Computed values

Calculations on the (O_{i} + S_{Ge}) complex in α-Ge (at the measured lattice, charge +2, Cs symmetry) with DFT (PBEsol) yield a ⟨d(O–Ge)⟩ (defect O, 2 neighbors, 64-site cell, 1 k-point) of 1.778 Å and a ⟨d(S–Ge)⟩ (defect S, 2 neighbors, 64-site cell, 1 k-point) of 2.412 Å.